Simulation summary

Task: estimate the r2SCAN+rVV10 result for C1 N1 V4 (P3̄m1).
Answer: decomposition energy (negative if stable) 38 meV/atom and density of states at the Fermi level 0.57 per eV per atom

Task: estimate the r2SCAN result for MgVO2 (Fd-3m).
Answer: decomposition energy (negative if stable) 25 meV/atom